{"compound": "CsCl-type ScAl(110) with one adsorbed F atom per cell", "system": "128 Å² surface cell", "method": "PBEsol + Boltzmann transport", "remark": "the same calculation in r2SCAN missed its lab check on pure metals; the bare face reconstructs in this cell", "1 - p (0 for a specular surface)": 0.158, "one surface's contribution to (ρ − ρ_0)d in a thick film, averaged over all current directions [μΩ cm nm]": 6.01, "(ρ − ρ_bulk)·d per surface of a thick film, current parallel to [001] [μΩ cm nm]": 4.54, "(ρ − ρ_bulk)·d per surface of a thick film, current parallel to [1-10] [μΩ cm nm]": 7.39, "diffuse surface scattering cross section per defect [Å²]": 14.5, "excess ρ·t over the clean surface for a normalized defect density of 1 nm⁻² [μΩ cm nm]": 5.51}
{"compound": "B-Nb2O5", "space_group": "C2/c", "system": "interstitial Ru", "method": "HSE06", "remark": "a lower state may be missing; less sure for a partly filled d or f shell; the host's gap is unsure; this method missed its lab check", "(2+/+) level relative to the valence band maximum [eV]": 3.78, "(2+/+) level's depth below the conduction band minimum [eV]": 0.39}
{"compound": "atomic O adsorbed on the clean RuO2(110) surface", "system": "coverage 0.85 per nm²", "method": "r²SCAN+rVV10", "remark": "may include a change of the slab's magnetic state; the slab's magnetism is unchecked; the slab's magnetism is probably much exaggerated", "Bader charge on the adsorbate (net, positive for electron loss) [e]": -0.56, "work function shift upon adsorption [eV]": 0.38, "absolute Hirshfeld spin moment of the adsorbate [Bohr magnetons]": 0.42}
{"compound": "amorphous InGaZnO4 with a low mass density of 5.53 g cm⁻³", "system": "O atom (bonded to 2 In and 2 Zn; 3.55 Å from the defect) at interstitial H (charge +1; as a hydroxyl; nearest metals Zn at 2.5 Å, Ga at 2.7 Å, In at 2.8 Å, Zn at 2.9 Å and Zn at 3.0 Å)", "method": "LAK on r²SCAN geometries", "remark": "such values missed their lab check; a learned potential made the glass", "¹⁷O C_Q [MHz]": 1.16}